LAK on r2SCAN geometries predicts that a Ga atom (bonded to 5 O; 3.58 Å from the defect) at an O vacancy (charge +2; the missing O was bonded to 3 In; nearest metals In at 2.3 Å, In at 2.5 Å, In at 2.7 Å, Ga at 3.2 Å and Ga at 3.6 Å) in low-density amorphous structure of InGaZnO4 at 4.75 grams per cubic centimetre (remark: such values missed their lab check; a learned potential made the glass) has a NQCC C_Q for Ga-71 of -13.4 MHz.